Computed values

We ran r2SCAN+U+rVV10 on FeInO3 (R3m) and found that its maximum magnetic moment on an individual atom is 3.82 μ_B, its magnetization is 0.00 T and its energy change from FM to the most stable non-FM ordering is -203 meV per magnetic atom.
We ran r2SCAN+U on Ca2Ni3Mn2O12 (P-1) and found that its maximum magnetic moment on an individual atom is 2.51 μ_B, its magnetization is 0.00 T and its energy change from FM to the most stable non-FM ordering is -7 meV per magnetic atom.